Simulation summary

Q: What does rMS-RPBEl give for Ge2 Sc1 Y1 [Pmc21]?
A: The density of states within about 0.2 eV of the Fermi level is 0.465 states/eV per atom.

Q: What does DFT (PBEsol) give for a (001)-oriented film of Ag2 Al1 Cu3 (~13 Å thick, indexed on the ordered crystal's axes, outermost Ag replaced by Ni)?
A: The density of states within about 0.2 eV of the Fermi level is 0.466 states/eV per atom.

Task: estimate the hybrid DFT (HSE06) result for a (110)-oriented film of Ag1 Au1 Mg2 (about 9 Å thick, with copper in place of the outermost silver) (remark: doubtful).
Answer: density of states within about 0.2 eV of the Fermi level 0.306 states/eV per atom

Task: estimate the DFT (PBEsol) result for Cr2 W1(001) surface [I4/mmm] (slab thickness = 4.4 Å).
Answer: density of states within about 0.2 eV of the Fermi level 1.432 states/eV per atom, spin polarisation near the Fermi level 28.14 % and largest spin moment on one atom 2.547 μB

Task: estimate the BEEF-vdW result for Co2 Nb2 Rh1(100) surface [P4/mbm] (slab thickness = 6.7 Å) (remark: doubtful).
Answer: density of states within about 0.2 eV of the Fermi level 1.168 states/eV per atom

Task: estimate the DFT (r2SCAN) result for Ga1 In1 Ti4(110) surface [C2/m] (slab thickness = 11.4 Å).
Answer: density of states within about 0.2 eV of the Fermi level 0.965 states/eV per atom

Q: What does vdW-DF3-opt1 give for Ga1 La1 Pd2(10-10) surface [P63/mmc] (slab thickness = 11.4 Å)?
A: The density of states within about 0.2 eV of the Fermi level is 0.588 states/eV per atom.

Q: What does DFT (PBEsol) give for Pt7 Sb2 Sn1 [I4/mmm]?
A: The density of states within about 0.2 eV of the Fermi level is 0.242 states/eV per atom, the shear modulus (Hill average) is 63.41 GPa, the Young's modulus (Hill average) is 171.5 GPa, the elastic constant C11 is 252.7 GPa, the elastic constant C12 is 173.1 GPa and the elastic constant C13 is 159.6 GPa.

Q: What does DFT (r2SCAN) give for the (001) surface of AuAgSn2 [P21/m] (7.0 Å film)?
A: The density of states within about 0.2 eV of the Fermi level is 0.410 states/eV per atom.

Q: What does DFT (PBEsol) give for Hf1 Mg1 Pd1 Zr1 [P4mm]?
A: The density of states within about 0.2 eV of the Fermi level is 0.564 states/eV per atom, the mean Fermi velocity is 4.587 10⁵ m/s, the shear modulus (Hill average) is 45.38 GPa, the Young's modulus (Hill average) is 117.2 GPa, the elastic constant C11 is 162.5 GPa and the elastic constant C12 is 65.77 GPa.

Task: estimate the BEEF-vdW result for Al4 Ge2 Ni1 Y1(11-20) surface [R-3m] (slab thickness = 10.2 Å).
Answer: density of states within about 0.2 eV of the Fermi level 0.312 states/eV per atom

Task: estimate the DFT (r2SCAN) result for Co1 Fe6 Ni1 Pt2 [P4mm].
Answer: density of states within about 0.2 eV of the Fermi level 0.612 states/eV per atom, spin polarisation near the Fermi level -58.73 % and largest spin moment on one atom 3.324 μB

Q: What does DFT (PBEsol) give for Au1 Ni1 Sn2(100) surface [Pmmn] (slab thickness = 3.8 Å)?
A: The density of states within about 0.2 eV of the Fermi level is 0.680 states/eV per atom.

Q: What does r2SCAN+SOC give for the (10-10) surface of Zr6CuAs2 [P-62m] (19.2 Å film)?
A: The density of states within about 0.2 eV of the Fermi level is 0.893 states/eV per atom.

Q: What does rev-vdW-DF2 give for the (10-10) facet of kotulskite (palladium monotelluride) (slab thickness = 3.6 Å)?
A: The density of states within about 0.2 eV of the Fermi level is 0.636 states/eV per atom.

Q: What does DFT (r2SCAN) give for the (11-20) surface of Cr2GaC [R-3m] (8.5 Å film)?
A: The density of states within about 0.2 eV of the Fermi level is 0.574 states/eV per atom, the spin polarisation near the Fermi level is 19.59 % and the largest spin moment on one atom is 2.965 μB.

Task: estimate the DFT (PBEsol) result for a (110)-oriented film of Al1 Fe1 Hf1 Rh1 (around 9 Å in thickness).
Answer: density of states within about 0.2 eV of the Fermi level 0.682 states/eV per atom, spin polarisation near the Fermi level -42.90 % and largest spin moment on one atom 1.547 μB

Task: estimate the DFT (LDA) result for the (110) surface of CoNiCu3Al5 [P4mm] (6.2 Å film) (remark: doubtful).
Answer: density of states within about 0.2 eV of the Fermi level 0.443 states/eV per atom

Task: estimate the rev-vdW-DF2 result for an atomically thin sheet of Fe1 Rh1 Se2 [P-4m2] (2-layer).
Answer: density of states within about 0.2 eV of the Fermi level 0.443 states/eV per atom

Q: What does r2SCAN+D3(BJ)-ATM give for the (100) surface of TiVAl2 [I4/mmm] (5.8 Å film) (remark: doubtful: the cells may be in different spin or electronic states, so their differences needn't come from the stated change)?
A: The density of states within about 0.2 eV of the Fermi level is 0.546 states/eV per atom.

Task: estimate the DFT (r2SCAN) result for Al1 Co1 Ir1 Mg1(110) surface [F-43m] (slab thickness = 12.6 Å).
Answer: density of states within about 0.2 eV of the Fermi level 0.434 states/eV per atom, spin polarisation near the Fermi level -32.80 % and largest spin moment on one atom 1.667 μB

Task: estimate the DFT (r2SCAN) result for the (11-20) facet of Ba2N (dibarium nitride) [R-3m] (slab thickness = 9.9 Å).
Answer: density of states within about 0.2 eV of the Fermi level 0.408 states/eV per atom

Task: estimate the DFT (r2SCAN) result for a (100) film of YNiSiN (about 7 Å thick (on the ordered crystal's own axes), with Cu for the outermost Ni).
Answer: density of states within about 0.2 eV of the Fermi level 0.346 states/eV per atom, spin polarisation near the Fermi level -11.58 % and largest spin moment on one atom 0.157 μB

Q: What does HSE06+D3(BJ) give for a sheet of ZrTaSn2Se8 [P2/m] (1 layer)?
A: The density of states within about 0.2 eV of the Fermi level is 0.125 states/eV per atom.

Task: estimate the r2SCAN+D3(BJ) result for a sheet of NbWTe4 [Cm] (1 layer).
Answer: density of states within about 0.2 eV of the Fermi level 0.613 states/eV per atom

Q: What does optB86b-vdW give for Mn1 Se4 Sn1 [C2/m]?
A: The density of states within about 0.2 eV of the Fermi level is 0.276 states/eV per atom, the spin polarisation near the Fermi level is 3.17 % and the largest spin moment on one atom is 2.990 μB.

Q: What does DFT (PBEsol) give for Co1 Cu1 Pt2(11-20) surface [R3m] (slab thickness = 8.0 Å)?
A: The density of states within about 0.2 eV of the Fermi level is 1.074 states/eV per atom and the largest spin moment on one atom is 2.021 μB.

Q: What does DFT (PBEsol) give for Fe1 Rh2 Ti3(101) surface [P4/mmm] (slab thickness = 5.6 Å) (remark: doubtful)?
A: The density of states within about 0.2 eV of the Fermi level is 0.710 states/eV per atom.

Task: estimate the r2SCAN-L result for Au1 Cu4 [I4/m].
Answer: density of states within about 0.2 eV of the Fermi level 0.292 states/eV per atom

Q: What does DFT (r2SCAN) give for the (101) surface of La4YIn5 [P4/mmm] (11.2 Å film)?
A: The density of states within about 0.2 eV of the Fermi level is 0.909 states/eV per atom.

Task: estimate the N12 result for a (11-20)-oriented film of Ir1 La1 Zn1 (around 11 Å in thickness).
Answer: density of states within about 0.2 eV of the Fermi level 0.453 states/eV per atom

Task: estimate the DFT (PBEsol) result for As1 Co1 Sc2 [Amm2].
Answer: density of states within about 0.2 eV of the Fermi level 0.722 states/eV per atom, mean Fermi velocity 2.077 10⁵ m/s, shear modulus (Hill average) 56.50 GPa, Young's modulus (Hill average) 145.1 GPa, Poisson's ratio (Hill average) 0.284 and longitudinal speed of sound in a polycrystal 5.832 km/s